Simulation summary

We ran rigid-ion Morse (force field) on BaSrZrTiO6 (Pmmm) (remark: doubtful: the cell and its end members may not have kept one structure) and found that its energy of mixing from Ba2ZrTiO6 and Sr2ZrTiO6 in the P4/mmm structure is 1.152 meV/atom.